Calculated properties

An H atom (of a hydroxyl; nearest O at 0.975 and 1.92 Å; its O has Zn at 2.01 Å (which has 4 O), Zn at 2.06 Å (5 O), In at 2.45 Å (6 O)) at interstitial H (charge -1; as a hydroxyl; nearest metals Ga at 2.4 Å, Zn at 2.5 Å, Zn at 2.5 Å, In at 2.6 Å and In at 3.1 Å) in low-density amorphous structure of InGaZnO4 at 5.24 grams per cubic centimetre was studied in r²SCAN (remark: such values missed their lab check, which had only other elements; a learned potential made the glass; metals trap two of the electrons, and in HSE06 such forms are almost never as stable as charge +1; includes a lasting rearrangement of the glass), where its ²H quadrupole coupling C_Q (eQV_zz/h) equals 0.258 MHz and its asymmetry ηQ of the quadrupole coupling tensor equals 0.03.
The etch step (*Si)2(*SiCl)Si• + COF2(g) → (*Si)2(*SiCl)SiF + COF(g) (the dangling bond taking F from COF2) on Cl-terminated Si(100)-(2×1) (one Cl per dimer atom) (1.18 nm² surface cell) was studied in rev-vdW-DF2//r2SCAN+rVV10 (remark: r2SCAN+rVV10 missed its lab check on barriers; semilocal DFT tends to lower or remove radicals' barriers), where its transition-state energy relative to the separated reactants equals 0.71 eV and its backward barrier from the surface-bound products equals 1.26 eV.
O at the Σ11 [1-10] symmetric tilt grain boundary with (113) boundary plane in fcc Cu (solute coverage 1.18 atoms/nm²) was studied in GGA-PBEsol (remark: the same calculation in r2SCAN missed its lab check), where its solute segregation energy from its most stable site in bulk Cu to the most favourable segregation site (negative for exothermic segregation) equals -0.74 eV.
Within PBEsol ΔSCF on r2SCAN geometries, a defect pair of a substitutional C impurity at the O site and a substitutional C impurity at the O site in α-quartz SiO2 (space group P3221) (charge 0, atom: C with 1 C at 1.39 Å and 2 Si at 1.86 to 1.89 Å, part of the defect) (remark: such values missed their lab check) is found to have a ΔEB(C 1s) relative to C_Si (q = 0) of -7.51 eV.
A surface N atom (bonded to H and 2 Hf, and to Mo of the adsorbate; level with the adsorbate-free surface's top heavy atom) beside the adsorbed product of the step N-H* + MoO2Cl2 → N-MoO2Cl* + HCl on monoclinic HfO2(001) after amination, with bridge-bonded NH2 at 3.8 nm⁻² and bridge-bonded OH at 3.8 nm⁻² (coverage 0.95 × 10¹⁴ cm⁻²) was studied in r2SCAN ΔSCF on r2SCAN+rVV10 geometries (remark: its lab check passed, but had no case like this; the surface is metastable, as it has a lower form; the product may have lower forms), where its N 1s BE (vs. E_vac of the adsorbate-free surface, one-point calibration to experiment) equals 401.09 eV.
Within PBE0-D3(BJ)//ωB97X-D3(BJ), the gas-phase dissociation CH2SiMe3 → SiMe3 + CH2 (parent molecule: trimethylsilylmethyl radical) (remark: not checked against measurements) is found to have a ΔE_diss(0 K) of 4.24 eV.
A random distribution of interstitial hydrogen in Mo (space group Im-3m) (3.0 defects per 100 lattice sites) was studied in GGA-PBEsol, where its typical nearest-neighbour H–H separation equals 4.91 Å, its typical dNN(H→Mo) equals 1.83 Å and its typical nearest-neighbour Mo–Mo separation equals 2.69 Å.
The reaction [C4H9S]* + Hf(OiPr)4 → OiPr* + [C4H9S]Hf(OiPr)3 (Hf(OiPr)4 = tetraisopropoxohafnium) at a full inhibitor layer of butanethiol (bound by BuSH → C4H9S* + ½ H2; 5.7 per nm²), less one molecule per cell, on bare Ru(0001) surface (1.57 nm² supercell) was studied in rev-vdW-DF2//r2SCAN+rVV10 (remark: not checked against measurements; a structure isn't fully relaxed; from a constrained structure, not a true saddle), where its transition-state energy relative to the separated reactants equals 4.64 eV and its ETS − EIS, with the adsorbed state as initial state (IS) equals 5.48 eV.
the gas-phase electron-impact dissociative ionization Pd(CO)2 + e⁻ → CO⁺ + Pd(CO) + 2e⁻ was studied in PBE0-D3(BJ)//ωB97X-D3(BJ) (remark: not checked against measurements), where its minimum energy thermochemically required for the reaction at 0 K equals 15.48 eV.